Simulation summary

With DFT-LDA, we obtain for Cd incorporated on the In sublattice in InAu$_2$ [Cmc2$_1$, No. 36] (1 in 12) a density of states within about 0.4 eV of the Fermi energy of 0.298 states/eV per atom. Calculations on PbLaSbO$_6$ (11$\bar{2}$0) [P312, No. 149] (8.2 Å film) with HSE yield a calculated band gap of 3.1 eV. Calculations on GaBi$_3$O$_6$ (0 0 1) [P2$_1$/c, No. 14] (4.1 Å film) with HISS+SOC (remark: doubtful: the cell's symmetry or starting geometry may have kept it from a lower structure) yield a calculated direct gap E$_g$,dir of 2.680 eV. Calculations on ScYSb (1 0 0) [P4/nmm, No. 129] (8.6 Å film) with HSE03 (remark: doubtful: it includes the strain energy of another functional's geometry) yield a surface energy of 1.2 J m-2. With vdW-DF, we obtain for RhSe2O8 [C2/m] a magnetic moment per atom of 0.1 μB per atom. Calculations on ZrSeHI [R3m, No. 160] with HLE16 yield a conduction-band effective mass of 1.39 m₀. Calculations on ordered In$_{0.75}$Ga$_{0.25}$Se$_{0.75}$S$_{0.25}$ [R3m, No. 160] with r2SCAN+D3(BJ) yield an a of 3.914 Å and a cell length c of 49.68 Å. Calculations on a neutral As vacancy (site 2 of 5) in In3Ga3PAs5 [Pm] (24-atom cell, from the pure elements) with rev-vdW-DF2 (remark: doubtful: it includes the strain energy of another functional's geometry) yield a defect formation energy of 2.5 eV. With r²SCAN, we obtain for a neutral Cu vacancy (site 2 of 3) in eta2-AlCu [C2/m] (30-atom cell) an average outward relaxation of the first-neighbor shell around the defect of -0.041 Å and a maximum host-atom displacement Δr$_{max}$ of 0.238 Å. Calculations on a neutral vacant Cr site in AlCr [Fd$\bar{3}$m, No. 227] (32-atom cell) with mBJ (remark: doubtful: the moment doesn't fit the electron count, so bands are partly filled on this k-mesh) yield a calculated occupied-unoccupied gap of 0.000 eV. Calculations on a neutral vacant As site (site 1 of 3) in ordered Ga$_{0.5}$Al$_{0.5}$P$_{0.125}$As$_{0.875}$ [R3, No. 146] (32-atom cell, from the pure elements) with SG4 (remark: doubtful: it includes the strain energy of another functional's geometry) yield a defect formation energy of 2.3 eV. With r²SCAN, we obtain for Cu10In5B5AsS19 [P1] a largest local magnetic moment (spin contribution) of 0.151 μB. With r²SCAN, we obtain for BiAgBaTe$_3$ [P2$_1$/m, No. 11] a conduction-band effective mass of 0.25 m₀. Calculations on Bi incorporated on the Sb sublattice in ordered In$_{0.75}$Ga$_{0.25}$As$_{0.5}$Sb$_{0.5}$ [Pmm2, No. 25] (1 in 8) with r²SCAN yield an energy of substitution of 0.5 eV. With PET-OMAD-S (machine-learned potential), we obtain for HfPdZn4 [P4/mmm] an elastic tensor component C$_{44}$ of 74.49 GPa and an isotropic Poisson ratio (VRH) of 0.359. Calculations on ZrCu3NaTeSeS2 [Cm] with HSE yield a volume per atom of 23 Å³ per atom.